DFT results

When C3H4BN2Cl3 (P-1) is calculated with r2SCAN+rVV10, the elastic constant (C44) is 4.2 GPa, the elastic constant (C55) is 7.0 GPa, the elastic constant (C66) is 12.8 GPa, the elastic constant (C14) is -0.2 GPa, the elastic constant (C15) is 5.1 GPa and the elastic constant (C16) is 1.4 GPa.